Q: What does r²SCAN+rVV10 give for Mo4 cluster on W(110) (lowest-energy flat-lying configuration)?
A: The minimum Mo–Mo distance within the cluster is 2.54 Å, the nearest-neighbor distance to a surface W atom is 2.54 Å, the qB(cluster) is -0.15 e, the net Hirshfeld spin moment of the cluster is 0.0 μ_B and the adhesion energy of the cluster to the support, without cluster relaxation energy (positive = attractive) is 15.61 eV.

Task: estimate the transition-state theory on r²SCAN+rVV10 with PBEsol's prefactor result for a single Ir adatom at an Ni-substituted B-type step of Ir(111), with every second edge atom replaced by Ni (remark: this method missed its lab check on barriers; the adatom is metastable, as it's lower once it enters or rearranges the surface; the slab's magnetism may be an artefact; the added element's arrangement is assumed).
Answer: periphery-diffusion hopping rate per path along the foot of the step at 25 °C 0.0029 s⁻¹, periphery-diffusion hopping rate per path along the foot of the step at 100 °C 2.6 s⁻¹, periphery-diffusion hopping rate per path along the foot of the step at 250 °C 6100 s⁻¹ and periphery-diffusion hopping rate per path along the foot of the step at 400 °C 450000 s⁻¹

Task: estimate the r²SCAN+rVV10 result for the etch step HCl(g) → Cl (on 1 Ga) + H (on 1 O) (HCl splitting its H-Cl bond, starting over Zn and O) on amorphous InGaZnO₄ with an OH coverage of 6.9 nm⁻² (simulation cell with a 1.16 nm² cross-section parallel to the surface) (remark: not checked against measurements; one patch of a glass that a learned potential made; other bonds change too; the surface is metastable, as it has a lower form).
Answer: reaction energy ΔE for the same dissociation step (most stable product found relative to the isolated reactants, possibly bonded differently than in the equation) -1.70 eV

Task: estimate the r²SCAN ΔSCF on r²SCAN+rVV10 geometries result for a surface Si atom (bonded to H and 2 Si, and to C of the adsorbate; 0.1 Å above the adsorbate-free surface's top heavy atom) beside reacted EtCOOH (inserted into a surface Si-Si bond) on silicon (100) surface in the 2×1 reconstruction with one hydrogen atom bonded to each dimer atom (adsorption density 0.85 nm⁻²) (remark: other products may be lower).
Answer: BE(Si 2p3/2) relative to E_vac of the surface prior to adsorption (single-line experimental calibration) 104.30 eV, Si 2p3/2 core-level shift with respect to the substrate line 0.45 eV, initial-state component of the Si 2p3/2 binding energy shift with respect to the substrate line -0.01 eV and screening component of the substrate-referenced silicon 2p3/2 binding-energy shift 0.46 eV

Q: What does RPBE ΔSCF on r²SCAN+rVV10 geometries give for a surface Ti atom (bonded to H and 8 Si, and to C of the adsorbate; level with the adsorbate-free surface's top heavy atom; one of 2 alike) beside intact adsorbed GaEt3 on bare C54-phase TiSi₂(001) (adsorption density 0.64 nm⁻²) (remark: its lab check passed, but had no case like this; the thin slab distorts; the surface is metastable, as it has a lower form; at best metastable, as a reacted form is lower)?
A: The Ti 2p3/2 core-level shift with respect to the substrate line is 0.44 eV.

Q: What does rev-vdW-DF2 give for a single Mo adatom on bare TiN(100) (remark: the same calculation in r2SCAN+rVV10 missed its lab check on metal adatoms; functionals disagree on its spin)?
A: The adsorption energy relative to the free atom (negative = bound) is -2.823 eV.

Q: What does r²SCAN+rVV10 give for the etch reaction InF3(s) + H(Me2amd)(g) → InF2(Me2amd)(g) + HF(g) (Me2amd = N,N'-dimethylacetamidinate) of bulk InF3 (R-3c)?
A: The overall reaction energy, normalised to the number of atoms removed is 2.90 eV.

Task: estimate the r²SCAN+rVV10 result for a free-standing (010) slab of antipolar orthorhombic (Pbca) ZrO₂ with 4 cation layers (indexed with a = 10.1 Å, b = 5.3 Å, c = 5.1 Å, no adsorbates) (remark: the same calculation in HSE06 missed its lab check; the k-mesh can miss a band edge).
Answer: ionization energy from the bulk VBM averaged over both surfaces 8.88 eV

Task: estimate the HSE06 ΔSCF on r²SCAN geometries result for an In atom (with a share of the trapped electrons; neighbours O at 2.15 and 2.55 Å; H at 2.34 Å; nearest metal Zn at 2.95 Å; 2.34 Å from the defect) at an O vacancy holding one H (charge -1; as H on metal; the missing O was bonded to 1 In, 1 Ga and 1 Zn; nearest metals In at 2.2 Å, In at 2.6 Å, Ga at 3.3 Å, Zn at 3.6 Å and Ga at 3.8 Å) in amorphous InGaZnO_x (In/Ga/Zn molar ratio 2/1/1) (remark: not checked against measurements; a learned potential made the glass; it may ionize in a larger cell; metals trap two of the electrons, and in HSE06 such forms are almost never as stable as charge +1; includes a lasting rearrangement of the glass; without the cell's charged background, about 0.2 eV higher per unit of positive charge).
Answer: In 3d XPS binding energy shift vs. the mean over In atoms in the defect-free film -0.60 eV

Task: estimate the PBEsol result for LaNi₂AsN (Cmcm, no. 63) (r²SCAN geometry, a < c < b setting).
Answer: ρλ along the a axis at constant λ 13.2 ×10⁻¹⁶ Ω m², b-axis ρ₀λ figure of merit in the constant-mean-free-path approximation 17.3 ×10⁻¹⁶ Ω m², ρ₀λ product along c (constant mean free path approximation) 14.4 ×10⁻¹⁶ Ω m² and ρλ product (constant mean free path, from the direction-averaged conductivity) 14.8 ×10⁻¹⁶ Ω m²

Q: What does one-shot HSE06 on r²SCAN+rVV10 orbitals and geometries give for a free-standing (110) film of 7 cation layers cut from zinc blende (F-43m) ZnO (indexed with a = 4.5 Å, b = 4.5 Å, c = 4.5 Å, no adsorbates) (remark: not checked against measurements)?
A: The surface energy (mean of both faces) is 1.03 J/m², the total energy with respect to the bulk wurtzite structure (space group P63mc) is 290.8 meV per cation and the energy of the crystal that it was cut from relative to the bulk wurtzite (P63mc) phase is 22.6 meV per cation.

Task: estimate the transition-state theory on rev-vdW-DF2//r²SCAN+rVV10 (no better than guessing on published processes) result for the initial uptake of Mo(C6H6)2 after the inhibitor aniline (100 Pa; a layer with a one-molecule gap in each cell wherever it stays) on adsorbate-free W(110) against non-crystalline Si₃N₄ with 4.3 NH₂ and 4.3 NH per square nanometre (under 10 Pa of precursor) (remark: this method missed its lab check on sticking probabilities; first steps on ideal surfaces, not a film's selectivity; one patch of a glass that a learned potential made; the limits are for a further step that takes 1 s or no time; the slab has a lower form; this approach missed its lab check on selectivity; uptake on Si3N4 may be too low; uptake on W(110) may be too high).
Answer: lower bound on the base-10 logarithm of the uptake rate on W(110) relative to Si₃N₄ at 150 °C 18.0, lower bound on the base-10 logarithm of the uptake rate on W(110) relative to Si₃N₄ at 250 °C 15.6, lower bound on the base-10 logarithm of the uptake rate on W(110) relative to Si₃N₄ at 350 °C 13.9, maximum log10 ratio of uptake rates, W(110) over Si₃N₄, at 150 °C (upper bound) 21.6, maximum log10 ratio of uptake rates, W(110) over Si₃N₄, at 250 °C (upper bound) 18.3 and maximum log10 ratio of uptake rates, W(110) over Si₃N₄, at 350 °C (upper bound) 16.0

Task: estimate the LAK on r²SCAN geometries result for an H atom (of a hydroxyl; nearest O at 0.988 and 1.78 Å; its O has In at 2.18 Å (which has 6 O), In at 2.21 Å (5 O), In at 2.24 Å (6 O)) at interstitial H (charge +1; as a hydroxyl; nearest metals In at 2.5 Å, In at 2.6 Å, In at 2.8 Å, In at 2.9 Å and In at 2.9 Å) in In-Ga-O in the amorphous phase (In:Ga at. ratio 3:1) (remark: such values missed their lab check, which had only other elements; a learned potential made the glass).
Answer: C_Q(²H) 0.227 MHz and EFG asymmetry parameter η 0.05

Task: estimate the PBEsol on HSE06 geometries result for the H-F pair (Hᵢ–Fᵢ) in monoclinic HfO₂ (charge -1, spin 1/2, about C1 symmetry, nucleus: Hf with 7 O at 2.07 to 2.25 Å, 3.19 Å from the atom with the most spin) (remark: hardly checked against measurements for such a metal; this charge is never the stable one; the orbital term is left out, and may be large; the isotropic part lacks core polarization).
Answer: ¹⁷⁷Hf Fermi contact hyperfine interaction -10.6 MHz and b(¹⁷⁷Hf) in A∥ = a + 2b 5.21 MHz

Task: estimate the rev-vdW-DF2 result for CN adsorbed on Al/Ni-terminated NiAl(110) precovered with 6.4 CN per nm² (0.94 nm² cell) (remark: the layer rearranges into a higher form than its reference, and a lower one may exist).
Answer: minimum adsorbate–surface C–Al distance 1.97 Å, minimum adsorbate–surface C–Ni distance 2.09 Å, minimum adsorbate–surface N–Al distance 1.93 Å, minimum adsorbate–surface N–Ni distance 2.19 Å and d(C–N) in the adsorbate 1.23 Å

Q: What does ωB97M-V/C-PCM//B3LYP-D4 give for the aqueous reaction in which water, with help from H₃PO₄, splits the Si-N bond of SiH₂(NH₂)-NHSiH₃ (a molecular model of polysilazane or H-rich nitride) (3 additional explicit water molecules, 1 M etchant, associative mechanism) (remark: this method missed its lab check; the change with temperature is unreliable; probably overstates the barrier, as another protonated group would leave first; ωB97M-V's Si-N barriers are far below those from measured etch rates)?
A: The per-bond log10 TST rate (rate in s⁻¹) for 1 M etchant at T = 80 °C is 7.5 and the per-bond log10 TST rate (rate in s⁻¹) for 1 M etchant at T = 160 °C is 7.6.